First-principles data

Q: What does ωB97M-V//ωB97X-D3(BJ) give for the gas-phase reaction MoO(CH3O)2Cl2 + CH3OH → MoO(CH3O)3Cl + HCl (remark: this method missed its lab check on activation energies; the saddle lies below the separated products)?
A: The activation enthalpy ΔH‡ at 298 K for the singlet pathway from isolated reactants is -4.1 kJ mol⁻¹.

Task: estimate the ωB97M-V//ωB97X-D3(BJ) (ωB97X-V for some structures) result for the gas-phase reaction MoO2Br2 + Si(NH2)4 → MoO2(NH2)Br + SiBr(NH2)3 (second reactant: a molecular model of an amino group; surface modeled: silicon nitride) (remark: not checked against measurements; the saddle lies below the separated products; another of the model's groups binds in the highest saddle, which may lie too low; a lower saddle may exist).
Answer: activation enthalpy ΔH‡ at 298 K for the singlet pathway from isolated reactants -9.8 kJ mol⁻¹

Q: What does r²SCAN-D4//ωB97X-D3(BJ) give for the gas-phase ligand transfer PtH(CH3)(1,5-cod) + BH3 → PtH2(1,5-cod) + BH2CH3 (cod: 1,5-cyclooctadiene) (remark: not checked against measurements)?
A: The activation enthalpy ΔH‡ at 298 K for the singlet pathway from isolated reactants is -27.2 kJ mol⁻¹.

Task: estimate the ωB97M-V//ωB97X-D3(BJ) result for the gas-phase protolysis WH2Cp2 + (CH3)3CNH2 → WH((CH3)3CNH)Cp2 + H2 (remark: this method missed its lab check on activation energies).
Answer: activation enthalpy ΔH‡ at 298 K for the singlet pathway from isolated reactants 267.6 kJ mol⁻¹

Task: estimate the CCSD(T)//ωB97X-D3(BJ) result for the gas-phase reaction TaCl5 + PH3 → Ta(PH2)Cl4 + HCl (remark: the same calculation in ωB97M-V missed its lab check on activation energies; its basis overbinds saddles with such heavy atoms, so the barrier is probably too low).
Answer: activation enthalpy ΔH‡ at 298 K for the singlet pathway from isolated reactants 90.2 kJ mol⁻¹

Task: estimate the r²SCAN-D4//ωB97X-D3(BJ) result for the vapor-phase conversion of TaI5 and GeH4 into TaHI4 and GeH3I by exchange of ligands (remark: not checked against measurements).
Answer: activation enthalpy ΔH‡ at 298 K for the singlet pathway from isolated reactants 77.5 kJ mol⁻¹

Q: What does CCSD(T)//ωB97X-D3(BJ) give for the gas-phase reaction GeH2I2 + HI → GeHI3 + H2 (remark: the same calculation in ωB97M-V missed its lab check on activation energies; its basis overbinds saddles with such heavy atoms, so the barrier is probably too low)?
A: The activation enthalpy ΔH‡ at 298 K for the singlet pathway from isolated reactants is 168.6 kJ mol⁻¹.

Task: estimate the PBE0-D3(BJ)//ωB97X-D3(BJ) result for the vapor-phase conversion of Al(CH3)2Cl and GeH4 into AlH(CH3)Cl and GeH3CH3 by exchange of ligands (remark: not checked against measurements).
Answer: activation enthalpy ΔH‡ at 298 K for the singlet pathway from isolated reactants 105.7 kJ mol⁻¹

Task: estimate the ωB97M-V//ωB97X-D3(BJ) result for the vapor-phase conversion of NbH2F3 and SiH4 into NbH3F2 and SiH3F by exchange of ligands (remark: not checked against measurements).
Answer: activation enthalpy ΔH‡ at 298 K for the singlet pathway from isolated reactants 34.5 kJ mol⁻¹

Task: estimate the PBE0-D3(BJ)//ωB97X-D3(BJ) result for the gas-phase protolysis MgCp2 + HCOOH → Mg(HCOO)Cp + CpH (remark: the same calculation in ωB97M-V missed its lab check on activation energies).
Answer: activation enthalpy ΔH‡ at 298 K for the singlet pathway from isolated reactants -31.1 kJ mol⁻¹

Task: estimate the ωB97M-V//ωB97X-D3(BJ) result for the gas-phase reaction Ni(CH2CHCH2)2 + HI → Ni(CH2CHCH2)I + CH3CHCH2 (remark: this method missed its lab check on activation energies).
Answer: activation enthalpy ΔH‡ at 298 K for the singlet pathway from isolated reactants 16.4 kJ mol⁻¹

Q: What does ωB97M-V//ωB97X-D3(BJ) give for the gas-phase ligand exchange Ir(acac)3 + AlH3 → IrH(acac)2 + AlH2(acac) (acac: acetylacetonate) (remark: not checked against measurements; part of the path wasn't followed, so the barrier may be higher; a far lower saddle may exist)?
A: The activation enthalpy ΔH‡ at 298 K for the singlet pathway from isolated reactants is -58.7 kJ mol⁻¹.